First-principles data

Task: estimate the DD-RSH-CAM result for ordered Na₂Si₀.₅Ge₀.₅O₃ (space group Cm) (2/2 superlattice) (remark: doubtful: differences from other cells or methods may come from unequal k-meshes, smearings or other settings).
Answer: calculated VBM–CBM gap 7.96 eV

Task: estimate the HSE06+D3(BJ) result for ZrMoSe4 (space group Cm).
Answer: calculated VBM–CBM gap 0.00 eV

Q: What does HSE give for LaScAg₂Cd₂P₄ (space group P3m1) (1/1 superlattice)?
A: The calculated VBM–CBM gap is 1.09 eV.

Task: estimate the GGA-PBEsol result for cubic LaAlO3 (space group Pm-3m).
Answer: calculated VBM–CBM gap 3.43 eV
Measurements on LaAlO3 (phase not stated) find a band gap of 5.8 eV.

Q: What does HSE give for InSnCu2 (space group P-3m1) (2 + 2 superlattice)?
A: The calculated VBM–CBM gap is 0.00 eV.

Task: estimate the GGA-PBEsol result for Hf₂Ta₂WRu (space group P4/mmm) (1/1 superlattice).
Answer: calculated VBM–CBM gap 0.00 eV

Task: estimate the GGA-PBEsol result for CoNiAlSi₂ (space group P2/m) (1/1 superlattice).
Answer: calculated VBM–CBM gap 0.00 eV

Q: What does HSE give for TiVMo₂Se₄Te₄ (space group P3m1) (1/1 superlattice)?
A: The calculated VBM–CBM gap is 0.00 eV.

Q: What does HISS give for Ni₄In₃Sn₃ (space group P2/m) (1/1 superlattice)?
A: The calculated VBM–CBM gap is 0.00 eV.

Task: estimate the HSE result for ordered ScIr₂Sn₀.₅Ge₀.₅ (space group P4/nmm) (2/2 superlattice).
Answer: calculated VBM–CBM gap 0.00 eV

Q: What does r²SCAN give for CsLuTe₂ (space group R3̄m)?
A: The calculated VBM–CBM gap is 1.65 eV.

Task: estimate the TM result for BaAg₂SbAs (space group I4mm) (1/1 superlattice).
Answer: calculated VBM–CBM gap 0.00 eV